Calculated properties

## substrate-free Hf0.5Zr0.5O2 film 6 cation layers thick, cut parallel to the (001) plane of the tetragonal P42/nmc crystal, indexed on a 3.6 × 3.6 × 5.2 Å cell, Hf and Zr in alternate planes, with 1 × (O replaced by 2 F) on each face per 26 Å² cell
r2SCAN+rVV10 results
remark: not checked against measurements; the film left that phase as it relaxed, and what it became depends on the search
mean cation Bader charge in cation layer 1 (counted from the surface, mean of both faces): 2.67 e
mean cation Bader charge in cation layer 2 (counted from the surface, mean of both faces): 2.66 e
mean cation Bader charge in cation layer 3 (counted from the surface, mean of both faces): 2.66 e

## a free-standing (011) film of 8 cation layers cut from polar orthorhombic (Pca21) ZrO2, polar axis c, at -3% biaxial strain, bare, faces named by its polarization as cut
r2SCAN+rVV10 results
remark: not checked against measurements; the film left that phase as it relaxed, and what it became depends on the search
mean cation Bader charge in cation layer 1 (counted from the polarization's positive face): 2.62 e
mean cation Bader charge in cation layer 2 (counted from the polarization's positive face): 2.65 e
mean cation Bader charge in cation layer 3 (counted from the polarization's positive face): 2.66 e
mean cation Bader charge in cation layer 4 (counted from the polarization's positive face): 2.67 e
mean cation Bader charge in cation layer 5 (counted from the polarization's positive face): 2.67 e
mean cation Bader charge in cation layer 6 (counted from the polarization's positive face): 2.66 e